Simulation summary

Task: estimate the r2SCAN+U result for Mn3Li5O8 (P1, No. 1) (remark: the magnetic order is undecided).
Answer: maximum atomic magnetic moment μ_max 3.26 μ_B, magnetisation μ0M 0.87 T and E(lowest non-FM order) − E(FM) 0.0 meV per magnetic atom

Task: estimate the r2SCAN+U result for CaMn4O5 (R-3m).
Answer: maximum atomic magnetic moment μ_max 4.28 μ_B, magnetisation μ0M 0.00 T and E(lowest non-FM order) − E(FM) -54 meV per magnetic atom

Q: What does r2SCAN+U give for Co4SrCsO7 (R3, No. 146)?
A: The maximum atomic magnetic moment μ_max is 2.74 μ_B, the magnetisation μ0M is 0.06 T and the E(lowest non-FM order) − E(FM) is -95 meV per magnetic atom.

Task: estimate the r2SCAN+U+rVV10 result for FeAg3Cl6 (P21/c, No. 14).
Answer: maximum atomic magnetic moment μ_max 4.01 μ_B, magnetisation μ0M 0.00 T and E(lowest non-FM order) − E(FM) -13 meV per magnetic atom

Q: What does DFT-r2SCAN give for V2Zn2Cu3O10 (P-3m1, No. 164)?
A: The maximum atomic magnetic moment μ_max is 0.60 μ_B, the magnetisation μ0M is 0.00 T and the E(lowest non-FM order) − E(FM) is -19.6 meV per magnetic atom.

Q: What does r2SCAN+U give for Sr2FeRuO6 (P4/mbm)?
A: The maximum atomic magnetic moment μ_max is 3.83 μ_B, the magnetisation μ0M is 0.00 T, the magnitude of the spin polarisation P at the Fermi energy is 0.0 % and the E(lowest non-FM order) − E(FM) is -27 meV per magnetic atom.

Q: What does HSE06+D3 give for VN2Br2 (Immm, No. 71)?
A: The maximum atomic magnetic moment μ_max is 1.99 μ_B and the magnetisation μ0M is 0.00 T.

Task: estimate the DFT-r2SCAN result for CmW4C4 (I4/m, No. 87).
Answer: maximum atomic magnetic moment μ_max 6.49 μ_B, magnetisation μ0M 0.00 T, magnitude of the spin polarisation P at the Fermi energy 0.0 % and E(lowest non-FM order) − E(FM) -5 meV per magnetic atom

Q: What does r2SCAN+U give for CoFe2O2F4 (P21)?
A: The maximum atomic magnetic moment μ_max is 3.86 μ_B, the magnetisation μ0M is 0.00 T and the E(lowest non-FM order) − E(FM) is -155 meV per magnetic atom.

Q: What does DFT-r2SCAN give for VCaSiO5 (P21/c, No. 14)?
A: The maximum atomic magnetic moment μ_max is 0.73 μ_B, the magnetisation μ0M is 0.00 T and the E(lowest non-FM order) − E(FM) is -1 meV per magnetic atom.

Task: estimate the DFT-r2SCAN result for MnAl5P6O24 (F222, No. 22).
Answer: maximum atomic magnetic moment μ_max 3.13 μ_B, magnetisation μ0M 0.00 T and E(lowest non-FM order) − E(FM) -9 meV per magnetic atom

Q: What does DFT-r2SCAN give for GaIrEu2 (Amm2, No. 38)?
A: The maximum atomic magnetic moment μ_max is 6.83 μ_B, the magnetisation μ0M is 1.63 T, the magnitude of the spin polarisation P at the Fermi energy is 50 % and the E(lowest non-FM order) − E(FM) is 19 meV per magnetic atom.

Task: estimate the DFT-PBEsol result for CoRh2Ge (I4/mmm, No. 139).
Answer: maximum atomic magnetic moment μ_max 1.65 μ_B, magnetisation μ0M 0.49 T, magnitude of the spin polarisation P at the Fermi energy 49 % and E(lowest non-FM order) − E(FM) 74 meV per magnetic atom

Q: What does DFT-r2SCAN give for OsCrFeLiO6 (R3, No. 146)?
A: The maximum atomic magnetic moment μ_max is 3.67 μ_B, the magnetisation μ0M is 0.11 T and the E(lowest non-FM order) − E(FM) is -10 meV per magnetic atom.

Task: estimate the r2SCAN+U result for vanadium(IV) oxide (VO2) (P4/nmm, No. 129).
Answer: maximum atomic magnetic moment μ_max 0.70 μ_B, magnetisation μ0M 0.00 T and E(lowest non-FM order) − E(FM) -25 meV per magnetic atom

Task: estimate the DFT-PBE result for CCPSe (CuCrP2Se6) (R3, No. 146).
Answer: maximum atomic magnetic moment μ_max 2.74 μ_B, magnetisation μ0M 0.13 T and E(lowest non-FM order) − E(FM) 0.0 meV per magnetic atom

Task: estimate the DFT-PBE result for Mn2TeO6 (P42/mnm).
Answer: maximum atomic magnetic moment μ_max 2.52 μ_B, magnetisation μ0M 0.00 T and E(lowest non-FM order) − E(FM) -4 meV per magnetic atom

Task: estimate the r2SCAN+U+rVV10 result for Cr2O3F (Amm2).
Answer: maximum atomic magnetic moment μ_max 2.18 μ_B, magnetisation μ0M 0.98 T, magnitude of the spin polarisation P at the Fermi energy 100 % and E(lowest non-FM order) − E(FM) 8.9 meV per magnetic atom

Q: What does r2SCAN+U give for VMgSi2O6 (C2/c, No. 15)?
A: The maximum atomic magnetic moment μ_max is 2.22 μ_B, the magnetisation μ0M is 0.00 T and the E(lowest non-FM order) − E(FM) is -70 meV per magnetic atom.

Q: What does r2SCAN+U give for UAlSr2O6 (Fm-3m, No. 225) (remark: the magnetic order is undecided)?
A: The maximum atomic magnetic moment μ_max is 0.86 μ_B, the magnetisation μ0M is 0.00 T and the E(lowest non-FM order) − E(FM) is 0.0 meV per magnetic atom.

Task: estimate the DFT-r2SCAN result for CsMnFeAs2 (P42/mmc).
Answer: maximum atomic magnetic moment μ_max 3.64 μ_B, magnetisation μ0M 0.00 T and E(lowest non-FM order) − E(FM) -409.7 meV per magnetic atom

Q: What does DFT-PBE give for U3Rh3Sb4 (I-43d)?
A: The maximum atomic magnetic moment μ_max is 1.74 μ_B, the magnetisation μ0M is 0.07 T, the magnitude of the spin polarisation P at the Fermi energy is 27 % and the E(lowest non-FM order) − E(FM) is -19 meV per magnetic atom.

Q: What does r2SCAN+U give for FrFeSn2O6 (P-1)?
A: The maximum atomic magnetic moment μ_max is 3.99 μ_B and the E(lowest non-FM order) − E(FM) is -5.5 meV per magnetic atom.

Task: estimate the r2SCAN+U result for Mn3TlO6 (Cm, No. 8).
Answer: maximum atomic magnetic moment μ_max 3.36 μ_B, magnetisation μ0M 0.00 T and E(lowest non-FM order) − E(FM) -7 meV per magnetic atom

Q: What does DFT-PBE give for Gd2EuO4Br (P4/mmm, No. 123)?
A: The maximum atomic magnetic moment μ_max is 6.73 μ_B, the magnetisation μ0M is 0.00 T and the E(lowest non-FM order) − E(FM) is -8 meV per magnetic atom.

Task: estimate the r2SCAN+U+rVV10 result for ReNiSr2O6 (I4/m, No. 87) (remark: the magnetic order is undecided).
Answer: maximum atomic magnetic moment μ_max 1.72 μ_B, magnetisation μ0M 0.29 T, magnitude of the spin polarisation P at the Fermi energy 100 % and E(lowest non-FM order) − E(FM) 1.7 meV per magnetic atom

Task: estimate the r2SCAN+U result for AuCoF6 (I4/m, No. 87).
Answer: maximum atomic magnetic moment μ_max 2.97 μ_B, magnetisation μ0M 0.00 T and E(lowest non-FM order) − E(FM) -2.3 meV per magnetic atom

Task: estimate the r2SCAN+U result for ZrFeBa2O6 (R-3m, No. 166).
Answer: maximum atomic magnetic moment μ_max 3.99 μ_B, magnetisation μ0M 0.34 T and E(lowest non-FM order) − E(FM) 27 meV per magnetic atom

Q: What does r2SCAN+U give for CrMn2F6 (P21/c, No. 14)?
A: The maximum atomic magnetic moment μ_max is 4.19 μ_B, the magnetisation μ0M is 0.00 T and the E(lowest non-FM order) − E(FM) is -11 meV per magnetic atom.

Q: What does r2SCAN+U give for LiCrVO3 (C2)?
A: The maximum atomic magnetic moment μ_max is 2.40 μ_B, the magnetisation μ0M is 0.00 T and the E(lowest non-FM order) − E(FM) is -187 meV per magnetic atom.

Q: What does r2SCAN+rVV10 give for FeZr2Hf3Sb3 (P-62m, No. 189)?
A: The maximum atomic magnetic moment μ_max is 2.17 μ_B, the magnetisation μ0M is 0.00 T, the magnitude of the spin polarisation P at the Fermi energy is 0.0 % and the E(lowest non-FM order) − E(FM) is -28.9 meV per magnetic atom.

Q: What does r2SCAN+U give for CrLi2Cl2F2 (Fdd2, No. 43)?
A: The maximum atomic magnetic moment μ_max is 3.08 μ_B, the magnetisation μ0M is 0.00 T and the E(lowest non-FM order) − E(FM) is -10 meV per magnetic atom.